First-principles data

## H-passivated 4H-SiC(0001), neutral Sn atom on Si's site, lateral cell area of 0.98 nm²
ωB97M-V//r2SCAN+rVV10 results
remark: r2SCAN+rVV10 missed its lab check
segregation energy from the fifth atomic layer to the top atomic layer (negative if favourable): -0.64 eV
total-energy difference E3 − E5 for segregation from the fifth to the third atomic layer: -0.15 eV

## H-covered 4H-SiC(000-1), neutral B atom on C's site, 0.98 nm² cell
r2SCAN+rVV10 results
remark: this method missed its lab check
segregation energy from the fifth atomic layer to the top atomic layer (negative if favourable): -0.32 eV
total-energy difference E3 − E5 for segregation from the fifth to the third atomic layer: -0.03 eV
segregation energy from the fifth atomic layer to the top atomic layer, with that site's H gone to the gas as ½ H2 (negative if favourable): 0.74 eV